DFT results

compound & case & method & remark & Q along [-101] (formation + migration) [eV] & Q along [1-21] (formation + migration) [eV] & change in diffusion activation energy from bulk to boundary (direction of lowest activation energy) [eV] & activation energy in the easiest direction minus the bulk value, plus the segregation energy [eV] \\
\hline
Cl diffusion along the coincidence interface of Cu(111) with Ta-terminated trigonal Ta2N(0001) & matched at 13:9 surface cells, rotated by 13.9°, Ta2N strained by -1.2% and -1.2% & RPBE & the same calculation in r2SCAN missed its lab check; an idealized interface & 1.44 & 1.44 & 0.19 & -0.66 \\